First-principles data

AgGaMg₂ (R3m) was studied in optB88-vdW (remark: doubtful), where its density of states within about 0.2 eV of the Fermi level equals 0.330 states/eV per atom.

Ru₂TaV (P4/mmm) was studied in DFT-LDA, where its density of states within about 0.2 eV of the Fermi level equals 1.483 states/eV per atom and its mean Fermi velocity equals 3.319 10⁵ m/s.

BaNSn (P4₂/mmc) was studied in optB86b-vdW, where its density of states within about 0.2 eV of the Fermi level equals 0.551 states/eV per atom.

N₂Y (C2/c) (in the unit cell of LaN₂) was studied in HISS+SOC, where its density of states within about 0.2 eV of the Fermi level equals 0.214 states/eV per atom.